Calculated properties

We ran rVV10 on trigonal Ge2As2Te5 (P-3m1, No. 164) and found that its calculated band-gap energy is 0.30 eV.
We ran LDA on hexagonal Ti2AgPdGa2 (P-6m2, No. 187) (under an applied pressure of 12 GPa) and found that its calculated band-gap energy is 0.00 eV.
We ran HSE06 on cubic CaCd2La (Fm-3m, No. 225) and found that its calculated band-gap energy is 0.00 eV.
When monoclinic Rb2YSbTe4 (P2/m, No. 10) (in the K2YSbTe4 lattice) is calculated with evGW0@r2SCAN, the calculated band-gap energy is 2.00 eV.
We ran MS2 on half-Heusler TiPtGe (under an applied pressure of 6 GPa) and found that its calculated band-gap energy is 1.14 eV.
We ran HSE06 on tetragonal KBiW2O8 (potassium bismuth tungstate) (I-4, No. 82) and found that its calculated band-gap energy is 4.32 eV.
We ran HSE06 on hexagonal SnMgSe2 (P63mc, No. 186) and found that its calculated band-gap energy is 1.47 eV.
When Rb2HOBr (P21/m) (-0.5% uniaxial strain along [001]) is calculated with DSH, the calculated band-gap energy is 7.58 eV.